First-principles data

According to PBEsol, GaSc2Te (space group No. 63) has a DOS near EF (about ±0.2 eV) of 0.690 states/eV per atom.
According to PBEsol, CoTa4P(101) surface (space group No. 124) (film 5.7 angstroms in thickness) has a DOS near EF (about ±0.2 eV) of 0.970 states/eV per atom.